Calculated properties

LDA run on wurtzite AlN with Nd on 8.33% of the cation sites, stress-free, one quasi-random Al44Nd4N48 cell, single domain (remark: not checked against measurements) finished: elastic constant C11 = 338 GPa, elastic constant C12 = 141 GPa, elastic constant C13 = 117 GPa, elastic constant C33 = 326 GPa, elastic constant C44 = 97 GPa